Calculated properties

- amorphous In-Zn-O with In:Zn = 1:2, Zn atom (bonded to 4 O; 2.65 Å from the defect) at interstitial H (charge -1; as a hydroxyl; nearest metals Zn at 2.7 Å, In at 2.7 Å, Zn at 2.8 Å, Zn at 3.1 Å and Zn at 3.1 Å): r²SCAN (remark: not checked against measurements; a learned potential made the glass; it may ionize in a larger cell; metals trap two of the electrons, and in HSE06 such forms are almost never as stable as charge +1; includes a lasting rearrangement of the glass; without the cell's charged background, about 0.2 eV higher per unit of positive charge; with the core hole its sign may differ) initial-state Zn 1s core-level binding energy shift relative to the Zn average in the defect-free film -0.34 eV, initial-state zinc 1s core-electron binding energy minus that of the same atom without the defect -0.17 eV
- amorphous Ga-Zn-O with Ga:Zn = 1:2, Zn atom (bonded to 4 O; 2.85 Å from the defect) at interstitial H (charge +1; as a hydroxyl; nearest metals Zn at 2.4 Å, Zn at 2.4 Å, Zn at 2.4 Å, Ga at 2.6 Å and Zn at 2.8 Å): r²SCAN (remark: not checked against measurements; a learned potential made the glass; includes a lasting rearrangement of the glass; without the cell's charged background, about 0.2 eV higher per unit of positive charge; with the core hole its sign may differ) initial-state Zn 1s core-level binding energy shift relative to the Zn average in the defect-free film -0.55 eV, initial-state zinc 1s core-electron binding energy minus that of the same atom without the defect 0.18 eV
- amorphous Ga-Zn-O with Ga:Zn = 1:5, Zn atom (bonded to 4 O; 3.49 Å from the defect) at an O vacancy holding two H (charge 0; as two H on metals; the missing O was bonded to 4 Zn; nearest metals Zn at 2.0 Å, Zn at 2.1 Å, Zn at 2.4 Å, Zn at 2.8 Å and Zn at 2.9 Å): r²SCAN (remark: not checked against measurements; a learned potential made the glass; includes a lasting rearrangement of the glass; with the core hole its sign may differ) initial-state Zn 1s core-level binding energy shift relative to the Zn average in the defect-free film 0.07 eV, initial-state zinc 1s core-electron binding energy minus that of the same atom without the defect -0.30 eV